DFT results

| crystal | symmetry | functional | energy of mixing from TiCo2Ga and NbCo2Ga in the Fm-3m structure [meV/atom] | Poisson's ratio (Hill average) | longitudinal speed of sound in a polycrystal [km/s] | transverse speed of sound in a polycrystal [km/s] | elastic Debye temperature [K] |
|---|---|---|---|---|---|---|---|
| TiNb2Co6Ga3 | Immm | DFT (PBEsol) | 2.847 | 0.313 | 6.132 | 3.200 | 459.7 |